Q: What does r²SCAN+rVV10 give for Sr2OBr2 (space group Ibam)?
A: The mean mass of the heavier carrier is 4.35 mₑ and the ratio of the heavier carrier's mean mass to the lighter one's is 11.77.

Q: What does DFT-r2SCAN give for PbS (lead monosulfide) (space group C2/m)?
A: The mean mass of the heavier carrier is 0.37 mₑ.

Q: What does r²SCAN+rVV10 give for Na2BaSbH (space group P4/mmm)?
A: The mean mass of the heavier carrier is 0.41 mₑ and the contrast between the electrons' and the holes' directions is 12.2.

Task: estimate the DFT-r2SCAN result for Sb2(AsO4)(PO4) (space group P21/m).
Answer: mean mass of the heavier carrier 1.22 mₑ and ratio of the heavier carrier's mean mass to the lighter one's 1.03

Q: What does r²SCAN+rVV10 give for Ba3(BO3)2 (barium orthoborate) (space group R-3c)?
A: The mean mass of the heavier carrier is 13.96 mₑ and the ratio of the heavier carrier's mean mass to the lighter one's is 15.62.

Task: estimate the DFT-r2SCAN result for Ag4(PO4)I (space group P21/m).
Answer: mean mass of the heavier carrier 1.50 mₑ

Q: What does DFT-r2SCAN give for Li2NbS3 (lithium niobium sulfide) (space group P-1)?
A: The mean mass of the heavier carrier is 2.25 mₑ.

Task: estimate the DFT-r2SCAN result for BaCdAs2O7 (space group P-1).
Answer: mean mass of the heavier carrier 2.74 mₑ and ratio of the heavier carrier's mean mass to the lighter one's 6.52